Computed values

Calculations on monoclinic Pb4ZnSe4Te in Cm, No. 8 (at the lattice parameters of Pb4SnSe4Te) with PBEsol yield an electron effective mass m* of 0.26 mₑ.